Crystal	System	Method	Remark	net growth per cycle (GPC) of Ru at 100 °C [atoms/nm²]
thermal atomic layer deposition of ruthenium on Ru(10-15) with (ethylbenzene)(1,3-butadiene)ruthenium (EBBDRu) as the precursor and O2 as the co-reactant	doses: 10 Pa for 2 s then 100 Pa for 10 s, with 5 s purges, PhEt: ethylbenzene	a mean-field microkinetic model on RPBE//rev-vdW-DF2 (worse than guessing on published processes)	this model missed its lab check; every site acts as a step edge in the model; the precursor already loosens a ligand as it lands; the model has no sink for the precursor's carbon, so any that stays limits growth; saturation is unsure, as dense layers rebuild the surface; no growth of Ru, with solid RuO2 favoured; that may be false, as this functional puts deposition too far uphill	0.00